{"formula": "PbIn₆Sr₂", "sg": "P3̄m1, no. 164", "xc": "GGA-PBEsol", "formation energy [eV/atom]": -0.32}
{"formula": "TiGaH6", "sg": "R-3m", "xc": "HSE", "formation energy [eV/atom]": 0.28}
{"formula": "Zr₂WTaS₈", "sg": "P3m1, no. 156", "xc": "DFT-LDA", "remark": "doubtful: it includes the strain energy of another functional's geometry", "formation energy [eV/atom]": -1.23}
{"formula": "AlIrZr", "sg": "P6̄2m, no. 189", "xc": "HSE", "formation energy [eV/atom]": -1.07}
{"formula": "AlAu₂Ca", "sg": "P6₃/mmc, no. 194", "xc": "HSE", "remark": "doubtful: it includes the strain energy of another functional's geometry", "formation energy [eV/atom]": -0.65}
{"formula": "CuAg₃F₈", "sg": "R3̄m, no. 166", "xc": "PET-MAD-S 1.6 (machine-learned potential)", "formation energy [eV/atom]": -1.43}
{"formula": "Cd₂GeSe₄", "sg": "I4̄, no. 82", "xc": "r²SCAN", "formation energy [eV/atom]": -0.56}
{"formula": "Sn3Bi2Se6", "sg": "P-31m", "xc": "GGA-PBEsol", "formation energy [eV/atom]": -0.35}
{"formula": "TaPt2SSe5", "sg": "P3m1", "xc": "BEEF-vdW", "remark": "doubtful: it relaxed to a cell whose proportions differ from the given one's by over 8%", "formation energy [eV/atom]": -0.46}
{"formula": "Ga₃Zn₃Au₂", "sg": "R32, no. 155", "xc": "r²SCAN", "formation energy [eV/atom]": -0.09}
{"formula": "CoW3", "sg": "Fm-3m", "xc": "PET-OMat-S (machine-learned potential)", "formation energy [eV/atom]": 0.23}
{"formula": "Au₇Ti₅", "sg": "C2/m, no. 12", "xc": "TM", "remark": "doubtful: it includes the strain energy of another functional's geometry", "formation energy [eV/atom]": -0.35}